Computed values

Calculations on the (O_{i}–W_{Hf}) defect complex in HfZrO4 [No. 7] (polar orthorhombic phase, Hf and Zr in alternate (001) planes, charge +1, spin 1/2, about C1 symmetry, nucleus: O with 1 Hf at 1.97 Å and 2 Zr at 2.01 to 2.08 Å, 2.48 Å from the atom with the most spin) with r2SCAN on HSE06 geometries (remark: this charge is never the stable one) yield a ¹⁷O nuclear quadrupole coupling e²Qq/h of 1.00 MHz and a ∫(ρ↑ − ρ↓) dV over the atom's Voronoi cell of 0.015 electrons.
With PBEsol on HSE06 geometries, we obtain for La on Hf's site next to S on O's site in monoclinic HfO2 [P21/c] (charge 0, spin 1/2, on the O site with 3 Hf at a mean 2.08 Å, about C1 symmetry, nucleus: O with 3 Hf at 2.10 to 2.15 Å, 2.55 Å from the atom with the most spin) (remark: this charge is never the stable one; the sign means little, as η is near 1) a ¹⁷O nuclear quadrupole coupling e²Qq/h of 1.19 MHz.
Calculations on Co on Zr's site in monoclinic ZrO2 [P21/c] (charge -2, spin 3/2, about C1 symmetry, nucleus: O with 2 Zr at 1.99 to 2.01 Å and 1 Co at 2.16 Å, 2.16 Å from the atom with the most spin) with r2SCAN on HSE06 geometries yield a ¹⁷O nuclear quadrupole coupling e²Qq/h of -0.40 MHz and a ∫(ρ↑ − ρ↓) dV over the atom's Voronoi cell of 0.048 electrons.
Calculations on the (F_{O}–Ca_{Al}) defect complex in sapphire (Al2O3) (charge +2, spin 1, about C1 symmetry, nucleus: O with 3 Al at 1.86 to 1.96 Å, 1 O at 2.13 Å and 1 Ca at 2.14 Å, 2.13 Å from the atom with the most spin, mean of 2 alike) with r2SCAN on HSE06 geometries yield a ¹⁷O nuclear quadrupole coupling e²Qq/h of -6.03 MHz and a ∫(ρ↑ − ρ↓) dV over the atom's Voronoi cell of 0.406 electrons.